ωB97M-V//ωB97X-D3(BJ) run on gaseous SiH(NH2), name: amidohydridosilicon finished: lowest-energy spin multiplicity = 1
r2SCAN+rVV10 run on N-covered Mo(110) at a coverage of 3.6 N atoms/nm², starting from the clean surface, lateral cell area of 0.84 nm² finished: total number of ruptured back bonds in the cell = 0.0
optB88-vdW//r2SCAN+rVV10 run on amorphous Al2O3 with 7.2 OH per nm², inhibitor layer of 1-octanethiol (bound by OctSH + OH* → C8H17S* + H2O), 1.11 nm² cell (remark: r2SCAN+rVV10 missed its lab check on layers' densities and losses; one patch of a glass that a learned potential made; the full layer is unfavourable at 200 °C and 100 Pa; the slab has a lower form) finished: saturation packing density, limited by available sites or by a loss of over 0.7 eV in energy gain relative to the first molecule = 5.4 molecules per nm²
scalar-relativistic MP2 run on single gas-phase pair of neutral F and Mg atoms, lowest-lying state found, measured from the free-atom dissociation limit (remark: not checked against measurements) finished: E_int at R = 0.1 Å = 8215.6 eV, E_int at R = 0.15 Å = 4261.4 eV, E_int at R = 0.2 Å = 2579.0 eV, E_int at R = 0.25 Å = 1677.6 eV, E_int at R = 0.3 Å = 1124.5 eV, E_int at R = 0.35 Å = 770.7 eV
r2SCAN+rVV10 run on Si(110) with a monolayer of H (one on each outermost Si atom), etch step (*Si)(*SiH)2SiH + HF(g) + H2O(g) → (*Si)(*SiH)SiHF + *SiH2 + H2O(g) (HF breaking the Si-Si chain bond, with H2O as the proton's relay), periodic slab with a lateral area of 1.25 nm² finished: change in zero-point energy from the adsorbed reactant to the transition state = -0.08 eV, ZPE correction to ETS (referenced to the separated reactants) = 0.06 eV, ZPVE correction to ΔE_coads of the two molecules in the pre-reaction state = 0.14 eV, ZPE(separated products) − ZPE(separated reactants) = 0.05 eV
r²SCAN run on P21/c monoclinic ZrO2 with 6.25% Al and 6.25% Y cation-site substitution and 3.12% compensating O-site vacancies, no applied stress, one SQS realization with cell contents Zr28Al2Y2O62 finished: average clamped static dielectric constant = 19.4, lowest principal clamped static permittivity ε^S = 16.8, intermediate principal low-frequency dielectric constant at constant strain, ionic plus electronic = 20.1, largest principal low-frequency dielectric constant, clamped (fixed strain) = 21.3
DLPNO-CCSD(T)/CBS//B3LYP-D4 plus ωB97M-V/SMD solvation run on HF + Al(OH)2(OAlF2(H2O))(H2O) → AlF3(H2O) + Al(OH)3(H2O) in aqueous solution, in pure water, 1 M undissociated molecules, continuum solvation only (remark: checked against only a few measurements; the continuum hydrates HF too weakly) finished: change in Gibbs energy on reaction at 25 °C = -19.3 kJ/mol
ωB97M-V/C-PCM//B3LYP-D4 run on Si-Si bond-breaking attack of HF2⁻(aq) on the Si(SiH3)2(OH)-SiH3 cluster model of silicon, 1 further explicit water, etchant at 1 mol/L, associative path (remark: this method missed its lab check; rough, as its top isn't a saddle; with so few waters the separated reactants lie too high, so the etchant seems too reactive) finished: ΔG‡ at 25 °C (maximum rise in G from the reactants or any prior minimum) = 69.4 kJ/mol, lg(k/s⁻¹) per bond from Eyring theory at 25 °C and c(etchant) = 1 mol/L = 0.6
PW6B95-D3(BJ)//ωB97X-D3(BJ) run on the reactant complex of the gas-phase reaction HfCp2Cl2 + HOSiH2OSiH2OH → Hf(OSiH2OSiH2OH)Cp2Cl + HCl, singlet; second reactant: a molecular model of a pair of neighbouring silanols; surface modeled: silica (remark: not checked against measurements) finished: H − H(separated reactants) at 298 K = -47.3 kJ/mol
r2SCAN+rVV10 run on Na single atom on pristine GaSe monolayer, free-standing, transition-state structure for through-plane migration across the sheet finished: distortion energy of the sheet = 3.18 eV
r²SCAN run on Cu [Fm-3m], Sb on Cu's site at the intrinsic stacking fault on (111) (remark: not checked against measurements) finished: ΔE_seg (site adjacent to the fault plane, nearest position, negative = segregation favored) = -0.140 eV
optB88-vdW//rev-vdW-DF2 run on SiCl2I(ads) → SiCl2(ads) + I(ads) on C54-TiSi2(131) (Si/Ti termination, a < b < c) (remark: not checked against measurements) finished: reaction energy E_rxn, non-interacting separate adsorbates = -0.95 eV
PBEsol on HSE06 geometries run on α-quartz silicon(IV) oxide [P3_221, trigonal], Sn atom occupying a Si lattice site paired with a N atom occupying an O lattice site, charge 0, spin 1/2, about C1 symmetry, nucleus: Si with 3 O at 1.60 to 1.62 Å and 1 N at 1.71 Å, 1.71 Å from the atom with the most spin (remark: the isotropic part lacks core polarization) finished: isotropic part of the ²⁹Si hyperfine tensor = 35.3 MHz, ²⁹Si anisotropic hyperfine parameter b (with A∥ = a + 2b) = 0.83 MHz
HSE06 on r2SCAN geometries run on amorphous In-Ga-Zn-O (In:Ga:Zn = 10:1:1), O atom (bonded to 3 In at 2.06 to 2.15 Å), defect-free, melt-quenched sample 1 (remark: such values missed their lab check; a learned potential made the glass) finished: ¹⁷O NMR quadrupolar coupling parameter C_Q = 2.85 MHz
HISS run on interstitial O near the interface of amorphous HfO2 on amorphous In3GaZn2O8, 5.8 Å into the amorphous In3GaZn2O8 from interface 2, bonded to 1 O at charge +2, bonded to 1 Ga + 2 In + 1 Zn at charge -2, Fermi level at the VBM of amorphous In3GaZn2O8, against O2 molecules (remark: one site in one model; the defect moves or rebonds away from this site; not converged with the cell's size; not checked against measurements) finished: E^f (q = +1) = 0.02 eV, E^f (q = -2) = 5.31 eV
PBEsol ΔSCF on r2SCAN geometries run on W(001)/orthorhombic Hf0.5Zr0.5O2/W(001) stack, O atom (bonded to 2 Hf at 2.10 to 2.14 Å and 2 W at 2.17 Å; 1.5 Å into the orthorhombic Hf0.5Zr0.5O2 from the electrode's outer plane that the polarization points towards) in a stack (remark: atoms' shifts narrowly missed their lab check; one small model of the interface; the shift's zero is unsure by a few tenths of an eV) finished: O 1s core-level shift relative to the mean binding energy in orthorhombic Hf0.5Zr0.5O2 3 to 5.5 Å from the metal = 0.22 eV, initial-state part of the O 1s shift (relative to the mean line 3 to 5.5 Å from the metal in the orthorhombic Hf0.5Zr0.5O2) = 0.70 eV, final-state (screening) part of the O 1s shift (relative to the mean line 3 to 5.5 Å from the metal in the orthorhombic Hf0.5Zr0.5O2) = -0.48 eV
RPBE//rev-vdW-DF2 run on decomposition of surface-bound CH3NC(CH3)NCH to surface-bound CH3NC(CH3)N and CH on aluminum-terminated RuAl(100) (remark: not checked against measurements; the program warned about an electronic state) finished: reaction energy E_rxn, non-interacting separate adsorbates = -0.37 eV
ωB97M-V/SMD//B3LYP-D4 run on oxidative attack by aqueous peroxyacetic acid on the Ge–H bond of the Ge model cluster Ge(GeH3)3-H, extra explicit H2O: 3, etchant: 1 mol/L, mechanism: one-step oxidation (remark: this method missed its lab check; probably too high, as this functional overestimates saddles with a long O-O bond) finished: free energy of activation (ΔG‡) measured from the separate reactants for rupture of the Ge-H and O-O bonds to give new Ge-O and H-O bonds at 25 °C = 117.7 kJ/mol
HSE06 on r2SCAN geometries run on amorphous Ga2O3, O atom (neighbours Ga at 1.88 Å (which has 5 O), Ga at 1.89 Å (3 O), Ga at 1.95 Å (6 O); 3.36 Å from the defect) at an O vacancy (charge +1; the missing O was bonded to 2 Ga; nearest metals Ga at 1.9 Å, Ga at 2.9 Å, Ga at 3.1 Å, Ga at 3.4 Å and Ga at 3.5 Å) (remark: a learned potential made the glass; this form is never the stable one in HSE06) finished: s-like net spin within the atom's PAW radius = 0.006 electrons, p contribution to the atom's net spin in its projector augmented-wave (PAW) sphere = 0.067 electrons
ωB97M-V/SMD//B3LYP-D4 run on breaking of the Si–O bond in the SiO2 model compound Si(OH)3-OSi(OH)3 by HF combined with HCl under aqueous conditions, associative reaction path, 1 M etchant as a preformed complex, 3 added explicit waters (remark: this method missed its lab check) finished: gas-phase electronic energy component of the Gibbs free energy of activation at 25 °C = -95.8 kJ/mol, continuum solvation contribution to ΔG‡ at 25 °C = 60.3 kJ/mol, zero-point vibrational energy (ZPVE) contribution to the Gibbs energy of activation at 25 °C = 21.5 kJ/mol, thermal contribution to the activation enthalpy (excluding zero-point energy) at 25 °C = -5.3 kJ/mol, entropic component of the activation free energy (−TΔS, 25 °C) = 68.2 kJ/mol
r²SCAN run on amorphous In-Ga-Zn oxide (In:Ga:Zn = 1:1:4), In atom (neighbours O at 2.03, 2.06, 2.10 and 2.13 Å; nearest metal Zn at 3.08 Å; 2.5 Å from the defect) at an O vacancy (charge +1; the missing O was bonded to 1 In, 1 Ga and 2 Zn; nearest metals Ga at 1.8 Å, Zn at 2.0 Å, In at 2.5 Å, Zn at 2.6 Å and Ga at 3.2 Å) (remark: a learned potential made the glass; this form is never the stable one in HSE06) finished: s-like net spin within the atom's PAW radius = 0.002 electrons, p contribution to the atom's net spin in its projector augmented-wave (PAW) sphere = 0.002 electrons, d-orbital spin population in the atom's PAW sphere = 0.002 electrons
HSE run on ordered Hf0.5Zr0.5O2 [Pc, monoclinic], La atom occupying a Hf lattice site, polar orthorhombic phase, Hf and Zr in alternate (001) planes, charge +2, spin 3/2, about C1 symmetry, nucleus: O with 1 O at 2.08 Å, 1 Hf at 2.11 Å, 1 Zr at 2.11 Å and 1 La at 2.32 Å, 5.2 Å from the atom with the most spin (remark: a lower, rearranged state exists; the defect's images may have set the spin's place) finished: ¹⁷O A-tensor eigenvalue of smallest magnitude = 8.71 MHz, principal component of A(¹⁷O) with the second-largest magnitude = 8.98 MHz, principal component of A(¹⁷O) with the largest absolute value = -77.3 MHz, core correction A1c to the ¹⁷O Fermi-contact hyperfine coupling = 24.8 MHz
r2SCAN+rVV10 run on low-k organosilicate glass (SiCOH) with a 1:1 CH3:Si ratio (Si22C22O33H66 supercell), reaction Si-CH3 + HCl → Si-Cl + CH4 of one molecule with one Si-CH3 bond, reaction product from one 1.84 Å bond picked for low TS energy, with 3 O and 1 C on the attacked Si and 3 H and 1 Si on the leaving C, whose other bonds made 111°, 111° and 112° with the reacting bond (remark: the glass is a bond-switching model) finished: r(Si_attacked–Cl_molecule) = 2.04 Å
r2SCAN+rVV10 run on β-Si3N4(0001) with 6.0 NH2 and 6.0 NH per nm², gain peak (mostly the symmetric N-H stretch of weakly hydrogen-bonded NH2 bonded to Si) in the infrared difference spectrum (after less before, reacting groups only, field normal to the surface, 20 cm-1 line width) of the step N-H* + SiMe2(NMe2)2 → N-SiMe(NMe2)2* + CH4, 1.5 nm² cell (remark: not checked against measurements; the product may have lower forms) finished: IR intensity gained per cell (single-line equivalent at equal height) = 22 km/mol